First-principles data

crystal	space group	case	method	remark	result
Y7ThN8	Fm-3m	-	r2SCAN, for its lowest face	-	surface energy 1.12 J/m2; work function 1.80 eV
La6AgSb5	C2/m	compare: mixture	DFT-PBEsol	-	V<sub>0</sub> (PBEsol) 33.14 Å^3/atom; PBEsol formation energy -1.038 eV atom⁻¹
rubidium tungsten oxide Rb<sub>2</sub>WO<sub>4</sub>	C2/m	(001) facet	DFT-r2SCAN	-	surface energy σ 0.21 J/m2
CsTh<sub>2</sub>AsP<sub>2</sub>	P-3m1	-	r2SCAN+rVV10	-	shear elastic modulus 28 GPa; E-modulus 73 GPa
magnesium zinc indium selenide Mg<sub>12</sub>Zn<sub>3</sub>InSe<sub>16</sub>	R3m	(12-32) facet	DFT-r2SCAN	perhaps lowered by a distortion	surface energy σ 0.62 J/m2
Y4Rh3Pt9	I4/mmm	-	DFT-r2SCAN	-	K<sub>0</sub> 184 GPa
ZnGa<sub>2</sub>P<sub>4</sub>H<sub>4</sub>	I-4	-	HSEsol	-	V/N 16.0 Å^3/atom
ordered Ga<sub>0.5</sub>Al<sub>0.5</sub>N	Pmc2<sub>1</sub>	-	DFT-r2SCAN	-	formation energy per atom -1.14 eV atom⁻¹
Ba24N7HF24	Cm	-	r2SCANh	the magnetic order is undecided	maximum local moment m<sub>max</sub> 0.05 Bohr magnetons; saturation magnetic polarisation J<sub>s</sub> 0.02 T
La4Zn2O	I4/mmm	-	DFT-r2SCAN	-	net magnetization 0.00 μB per atom
Y-Ni compound YNi<sub>2</sub>	P6/mmm	(0001) facet	DFT-r2SCAN	-	surface energy σ 1.74 J/m2
yttrium silver selenide Y<sub>5</sub>AgSe<sub>8</sub>	C2/m	-	DFT-HSE06	-	calculated energy band gap 1.69 eV
LiSr2TaO5	Ima2	-	BEEF-vdW	-	formation energy per atom -2.80 eV atom⁻¹
La2Bi4O9	P1	element: O, temperature: 1200, vacancies: 2	PET-MAD corrected by r2SCAN, by classical dynamics	-	log₁₀ D<sub>tr</sub> of O (or upper bound) at 1200 K for a vacancy fraction of 2% on its sublattice (classical MD, DFT-corrected potential) -5.28 cm²/s; log O-ion conductivity (or upper bound) at 1200 K with 2% O vacancies 0.16 log₁₀ of S/cm; activation energy for O diffusion with 2% O vacancies from MD with a DFT-corrected potential 0.43 eV
BaPd2Sn	Pnma	-	DFT-r2SCAN	-	shear elastic modulus 22 GPa; E-modulus 60 GPa
calcium magnesium zirconium nitride CaMg<sub>2</sub>Zr<sub>3</sub>N<sub>6</sub>	R3m	-	DFT-r2SCAN	-	shear elastic modulus 75 GPa; E-modulus 196 GPa